First-principles data

PBEsol gives a stack of monoclinic HfO2(001) between TaC(001) electrodes (interface index 1) (remark: one small model of the interface; the same calculation in HSE06 failed its lab check) a ΦBn = EC(oxide) − EF(metal) of 0.45 eV.

LAK gives a stack of orthorhombic Hf0.5Zr0.5O2 between TiN(111) electrodes with 5.6 more O per nm² (interface index 1) (remark: one small model of the interface; the same calculation in HSE06 failed its lab check) a ΦBn = EC(oxide) − EF(metal) of 0.12 eV.

PBEsol predicts that a Pt(111)/a-HfO2/Pt(111) stack (interface index 1) (remark: one small model of the interface; the same calculation in HSE06 failed its lab check) has a ΦBn = EC(oxide) − EF(metal) of 2.36 eV.

HSE06 gives a stack of monoclinic HfO2(001) between Ti3AlC(001) electrodes (interface index 1) (remark: one small model of the interface; run without spin; this method failed its lab check) a ΦBn = EC(oxide) − EF(metal) of 0.85 eV.

PBEsol gives a W(110)/a-HfO2/W(110) stack (interface index 2) (remark: one small model of the interface; the same calculation in HSE06 failed its lab check) a ΦBn = EC(oxide) − EF(metal) of 0.95 eV.

PBEsol gives a TiN(001)/a-SiO2/TiN(001) stack with 1.7 additional O atoms per nm² (interface index 1) (remark: one small model of the interface; the same calculation in HSE06 failed its lab check) a ΦBn = EC(oxide) − EF(metal) of 2.19 eV.

r²SCAN gives a Ru(0001)/a-Al2O3/Ru(0001) stack (interface index 1) (remark: one small model of the interface; the same calculation in HSE06 failed its lab check) a ΦBn = EC(oxide) − EF(metal) of 2.06 eV.

PBEsol gives a stack of monoclinic ZrO2(010) between TiN(001) electrodes (interface 2) (remark: one small model of the interface; the same calculation in HSE06 failed its lab check) a ΦBn = EC(oxide) − EF(metal) of 0.28 eV.

HSE06 predicts that a MIM capacitor stack with an amorphous Al2O3 dielectric and TiN(001) electrodes (interface index 1) (remark: one small model of the interface; this method failed its lab check) has a ΦBn = EC(oxide) − EF(metal) of 0.49 eV.

PBEsol predicts that a Mo(110)/a-Al2O3/Mo(110) stack (interface index 1) (remark: one small model of the interface; the same calculation in HSE06 failed its lab check) has a ΦBn = EC(oxide) − EF(metal) of 1.10 eV.

HSE06 predicts that a stack of monoclinic HfO2(001) between TaN(001) electrodes (interface 2) (remark: one small model of the interface; this method failed its lab check) has a ΦBn = EC(oxide) − EF(metal) of 0.71 eV.